Simulation summary

* orthorhombic RbCu2TaS4 [Ama2]: AMSET without the carriers' screening of phonons (r2SCAN's bands fitted to HSE06's, with spin-orbit coupling) mobility of electrons at 600 K by AMSET 1 cm²/(V s), peak power factor with electrons at 600 K by AMSET 2.2 μW/(cm K²), Seebeck coefficient with 10¹⁹ electrons per cm³ at 600 K by AMSET -549 μV/K, peak figure of merit with electrons at 600 K for an assumed lattice 0.12, mobility of electrons at 600 K by AMSET along the second-best axis 1 cm²/(V s), rate at which polar phonons scatter electrons in the pure crystal at 600 K 789.6 per ps